Within r²SCAN+rVV10 on rescaled r²SCAN geometries, sulfur at an interstitial site in tetragonal intermetallic Ru2Al3 (I4/mmm) (under 1 bar of S2, if no compound forms) (remark: not checked against measurements) is found to have a log10 of the equilibrium concentration of dissolved S in atoms per host atom at 100 °C of -26.6, a log10 of the equilibrium concentration of dissolved S in atoms per host atom at 400 °C of -17.3 and a log10 of the equilibrium concentration of dissolved S in atoms per host atom at 800 °C of -12.9.